Computed values

When Ge1 O16 Si4 Sn2 Zr1 [Fmmm, No. 69] is calculated with r²SCAN (remark: doubtful: the cell and its end members may not have kept one structure), the energy of mixing from SnGeSi2O8 and SnZrSi2O8 in the Pmmm structure is 11.53 meV/atom.